## gas-phase reaction AlCl2(hmds) → AlCl2 + hmds, hmds: bis(trimethylsilyl)amido
PBE0-D3(BJ) results
remark: not checked against measurements
bond dissociation enthalpy at 298 K: 454.8 kJ/mol
reaction entropy at 298 K and 1 bar: 203 J/(mol K)

## gas-phase reaction LuMe3 → LuMe2 + Me
PBE0-D3(BJ) results
remark: not checked against measurements
bond dissociation enthalpy at 298 K: 264.6 kJ/mol
reaction entropy at 298 K and 1 bar: 141 J/(mol K)